Compound & Symmetry & Functional & Calculated band gap [eV] \\
\hline
YMnFeSi$_{2}$ & I$\bar{4}$m2, tetragonal & HSE06 & 0.00 \\